Simulation summary

Task: estimate the PBE result for monoclinic C5Hf7Ta in Cm (remark: doubtful: it includes the strain energy of another functional's geometry).
Answer: formation energy referenced to the R-3m phases of Hf8C5 and Ta8C5 -9.476 meV per atom

Task: estimate the PBEsol result for the (11-20) surface of trigonal CMoW in P3m1 (7.6 Å film).
Answer: surface formation energy 3.5 J/m2

Q: What does r2SCAN+rVV10 give for the (100) surface of orthorhombic BiGaIrNi in Pmn21 (7.8 Å film)?
A: The mean density of states in a window of roughly ±0.2 eV centred on EF is 0.505 states/eV per atom.

Task: estimate the PBE+D3(BJ) result for a two-dimensional (2D) nanosheet of monoclinic S2Se2SnTi in Pm (4 layers) (remark: doubtful).
Answer: electron work function 5.9 eV